Computed values

Calculations on Ga$_2$ZnAuRh$_4$ [No. 123] with DFT (r2SCAN) yield an average Bader volume of Rh of 15.8 Å3, an average Bader volume of Au of 16.5 Å3, an average Bader volume of Zn of 10.3 Å3 and an average Bader volume of Ga of 11.3 Å3.
With DFT (r2SCAN), we obtain for Zn$_4$Ni$_3$Mg [No. 123] an average Bader volume of Mg of 5.3 Å3, an average Bader volume of Ni of 13.8 Å3 and an average Bader volume of Zn of 13.6 Å3.